DFT results

When the Sc_Zr–Al_Zr center in monoclinic zirconium(IV) oxide (space group #14) (charge -1, spin 1/2, about C1 symmetry, nucleus: Zr with 7 O at 2.05 to 2.31 Å, 2.31 Å from the atom with the most spin) is calculated with HSE06 (remark: this charge is never the stable one; the isotropic part lacks core polarization), the anisotropic component (A∥ − A_iso)/2 of the ⁹¹Zr hyperfine tensor is 0.59 MHz.
We ran DD-RSH-CAM on Mo_Ti in rhombohedral barium metatitanate (remark: less sure for a partly filled d or f shell; a charge may not be stable) and found that its ε(+/0) − E_v is 3.24 eV, its E_c − ε(+/0) is 1.95 eV, its ε(0/−) − E_v is 3.32 eV and its E_c − ε(0/−) is 1.88 eV.
We ran HSE06 on r2SCAN geometries on Ta-doped rutile GeO2 (P42/mnm) with 4.17% of the Ge sites substituted (1.5×10²¹ cm⁻³) (neutral dopants on a regular lattice, r2SCAN cell of the dopant-free crystal, SOC off) (remark: not checked against measurements) and found that its rms electron–defect scattering matrix element of the dopant multiplied by supercell volume Ω, for q = 0.73 Å⁻¹ at 1.54 eV from the conduction band edge is 30 eV Å³.
When Y- and Ta-codoped o-Hf0.5Zr0.5O2 (Pca2₁), Y at 6.25% and Ta at 6.25% of the cation sublattice (ε = +2% (biaxial), (001) film, Hf14Zr14Y2Ta2O64 SQS supercell, uniform P reversal, oxygen moving across the cation planes via a Pbcm structure) is calculated with r2SCAN+rVV10, the mean distance moved by the anions relative to the cations is 0.735 Å and the average effective charge carried by an anion during switching is -2.09 e.